Calculated properties

rock salt AlN with Be on 16.7% of the cation sites and Ti on 16.7% of the cation sites, stress-free, one quasi-random Al32Be8Ti8N48 cell by DFT-PBEsol (remark: the same calculation in HSE06 missed its lab check) => calculated energy gap (counting any defect levels) 1.06 eV